At the r²SCAN level, the (11$\bar{2}$0) face of CaAgAs (P$\bar{6}$2m, hexagonal) (2 Ca termination above Ca) shows a WF of 2.19 eV.
According to r²SCAN, the (0001) face of SrCa$_2$Ag$_2$Al$_7$ (R$\bar{3}$m, rhombohedral) (a half-occupied layer of Al termination above Ca) has a WF of 2.95 eV.
At the r²SCAN level, the (1 0 1) face of Ni$_4$FeS$_4$ (I$\bar{4}$2m, tetragonal) (Ni termination above S, Ni, S and NiFe) shows a WF of 5.05 eV.
According to r²SCAN, the (1 0 1) face of PrNi$_2$Ge$_2$ (I4/mmm, tetragonal) (Pr termination above Ni) has a WF of 2.23 eV.
According to r²SCAN, the (1 0 1) face of Ti$_2$Bi (I4/mmm, tetragonal) (a half-occupied layer of Ti termination above Bi) has a WF of 4.22 eV.
At the r²SCAN level, the (10$\bar{1}$1) face of Mg$_5$Rh$_2$ (P6$_3$/mmc, hexagonal) (Mg termination above 2 Rh) shows a WF of 3.65 eV.
At the r²SCAN level, the (100) surface of Nb4NiP (P4/mcc) (ending in half a plane of P over Nb) shows a WF of 4.24 eV.
At the r²SCAN level, the (0 1 0) face of La$_4$NiSi$_3$ (Pmm2, orthorhombic) (La$_2$NiSi termination above La$_2$Si$_2$) shows a WF of 3.22 eV.